First-principles data

RPBE predicts that the (111) surface of ZrNi2Rh in P4/mmm (remark: on (111), O next to Zr, H to Rh and Zr) has a RPBE energy barrier for H2O dissociation from the molecularly adsorbed state of 0.41 eV and a transition-state energy ETS for dissociative adsorption of H2O with the RPBE functional of -0.13 eV. RPBE gives the (10-10) surface of Sc5MgGa3 in P63/mcm (remark: on the Sc2Ga side of (10−10), next to Sc) a RPBE energy barrier for H2O dissociation from the molecularly adsorbed state of 0.22 eV, a transition-state energy ETS for dissociative adsorption of H2O with the RPBE functional of -0.444 eV and a dissociative chemisorption energy of H2O with fragments on neighbouring sites at the RPBE level of -2.42 eV. RPBE gives the (110) surface of beta-GaN (remark: on (110), O nearest to Ga, H to N) a RPBE energy barrier for H2O dissociation from the molecularly adsorbed state of 0.10 eV and a transition-state energy ETS for dissociative adsorption of H2O with the RPBE functional of -0.87 eV.